Calculated properties

formula	space group	functional	electron band mass [m_0]
GeMg₂S₄	P-3m1	GLLB-SC	0.35
Li₁₀P₂S₁₂Si	P4₂mc	HSE06	0.53